{"compound": "bulk diffusion of Bi in fcc Cu", "method": "PBEsol", "remark": "the same calculation in r2SCAN missed its lab check", "Q (formation + migration) [eV]": 1.56}